DFT results

HSE06 predicts that BaMgPd2 (space group R-3m, rhombohedral) has a lowest zone-center optical phonon frequency (negative if imaginary) of 57.31 cm-1.
PBEsol gives AlGaN2 (space group Pmc21, orthorhombic) a highest zone-center phonon frequency of the computed cell of 720.6 cm-1 and a mixing energy relative to AlN and GaN in the P63mc structure of 3.789 meV atom⁻¹.
PBEsol gives Au2In3Sn (space group R3m, rhombohedral) a N(E) within ~0.2 eV of E_F of 0.358 states/eV per atom, an arithmetic mean of the Voigt and Reuss shear moduli of 20.97 GPa, a Hill-averaged Young's modulus of 57.40 GPa, an elastic stiffness coefficient c11 of 102.0 GPa, an elastic stiffness coefficient c12 of 60.97 GPa and an elastic stiffness coefficient c13 of 57.37 GPa.
PBEsol+DMFT gives Ca4La4IrRu (space group I4/mmm, tetragonal) a largest persistent d-electron local moment in the paramagnet of 0.060 μ_B, a largest instantaneous d-electron local moment of 1.412 μ_B and a mass enhancement factor of 1.005.